Calculated properties

gas-phase dissociation MoO2(NMe2)2 → MoO2(NMe2) + NMe2
functional: B2GP-PLYP-D3(BJ)//ωB97X-D3(BJ)
remark: not checked against measurements
bond cleavage energy at 0 K: 3.55 eV

zinc diffusion along the Σ5 (210)[001] symmetric tilt grain boundary in fcc copper
functional: DFT (PBEsol)
remark: the same calculation in r2SCAN missed its lab check
activation energy for diffusion along [1-20] (including any defect formation energy): 0.84 eV

amorphous phase of In-Ga-Zn-O with 10:1:1 cation stoichiometry, In atom (bonded to 5 O and 1 H; to 5 O without the defect; 1.99 Å from the defect) at an O vacancy holding one H (charge -1; as H on metal; the missing O was bonded to 4 In; nearest metals In at 2.2 Å, In at 2.4 Å, In at 2.5 Å, In at 2.6 Å and In at 2.6 Å)
functional: LAK on r2SCAN geometries
remark: such values missed their lab check, which had only other elements; a learned potential made the glass; it may ionize in a larger cell; metals trap two of the electrons, and in HSE06 such forms are almost never as stable as charge +1; the sign means little, as η is near 1
¹¹⁵In nuclear quadrupole coupling constant (C_Q): -153 MHz

reaction of adsorbed NH₃ with adsorbed Cl to form adsorbed NH₂ and adsorbed HCl on the Al-terminated (110) facet of Al₃Ti
functional: harmonic transition-state theory on optB88-vdW//rev-vdW-DF2
remark: the same calculation in rev-vdW-DF2 missed its lab check on barriers
lg(k_rev/s⁻¹) at 300 °C, site-normalised, unit coverages: 8.0

clean AlN(10-10), band of the free N-H stretch of weakly hydrogen-bonded NH2 bonded to Al and N (one mode per cell) at the reacting site after the step N2H4(g) → N2H3* + H* (at two bonded surface atoms (bare Al and bare N)), 1.2 nm² cell
functional: r2SCAN+rVV10
remark: the product may have lower forms
wave number (harmonic): 3436 cm⁻¹
ω_harm (D in place of H): 2523 cm⁻¹

amorphous phase of In-Ga-Zn-O with 1:3:6 cation stoichiometry, Zn atom (bonded to 4 O at 1.87 to 2.14 Å), no defects, quench #2
functional: LAK on r2SCAN geometries
remark: such values missed their lab check; a learned potential made the glass
C_Q(⁶⁷Zn): -31.3 MHz

Hf(OiPr)4 adsorbed on bare Ru(0001), coverage 0.63 per nm², intact
functional: r2SCAN+rVV10
d_min(Hf_ads-Ru_surf): 2.58 Å
d_min(O_ads-Ru_surf): 2.15 Å
d_min(H_ads-Ru_surf): 2.06 Å
largest Δr(Hf–O) upon adsorption: 0.203 Å
largest Δr(C–O) upon adsorption: 0.025 Å
largest Δr(C–H) upon adsorption: 0.023 Å

Mg/Si co-substituted wurtzite AlN with cation-site fractions of 16.7% Mg and 16.7% Si, (0001) epitaxial film, 0% biaxial strain, alloy modeled by one Al₃₂Mg₈Si₈N₄₈ SQS
functional: DFT-LDA
remark: the same calculation in r2SCAN+rVV10 missed its lab check
high-frequency dielectric constant perpendicular to the c axis: 4.51
electronic contribution-only relative permittivity ε_∞,33, 3 ∥ c: 4.73

β-Si₃N₄ (#176), (O_N–Mg_Si) defect complex, charge 0, spin 1/2, on the N site with 3 Si at a mean 1.74 Å, about C1 symmetry, nucleus: N with 3 Si at 1.74 to 1.77 Å, 2.85 Å from the atom with the most spin
functional: r2SCAN on HSE06 geometries
remark: in a test radical the isotropic part was over 25% off the all-electron value
¹⁴N isotropic hyperfine coupling constant: 8.53 MHz
¹⁴N anisotropic hyperfine constant b (A∥ = a + 2b): 5.83 MHz

F in place of O in the a-HfO₂ stack between W(110) electrodes, with an added 6.2 O/nm², d = 1.6 Å from the electrode's outermost plane, interface 1, 1 Hf + 2 W coordination, 8.8×10¹³ cm^-2
functional: DFT (r2SCAN)
remark: one site in one model; not checked against measurements
formation energy at the Fermi energy of the electrode, using F₂ and O₂ molecules as chemical potential references: 0.58 eV

CaF2 (Fm-3m), interstitial H, in its lowest form at each charge
functional: hybrid DFT (HSE06)
remark: not checked against measurements
(-1/+1) level relative to the valence band maximum: 6.03 eV
dε(+1/-1)/dP, referenced to the VBM: 5 meV/GPa
∂(E_CBM − ε(+1/-1))/∂P: 71 meV/GPa

the gas-phase ligand exchange Rh(CH2CHCH2)3 + SiCl4 → Rh(CH2CHCH2)2Cl + SiCl3CH2CHCH2
functional: transition-state theory with Eckart tunneling on ωB97M-V//ωB97X-D3(BJ)
remark: not checked against measurements; part of the path wasn't followed, so the barrier may be higher
log10 of the reaction efficiency k/k_coll at 100 °C in the high-pressure limit: -21.2
log10 of the reaction efficiency k/k_coll at 200 °C in the high-pressure limit: -18.0
log10 of the reaction efficiency k/k_coll at 300 °C in the high-pressure limit: -15.9
log10 of the reaction efficiency k/k_coll at 400 °C in the high-pressure limit: -14.5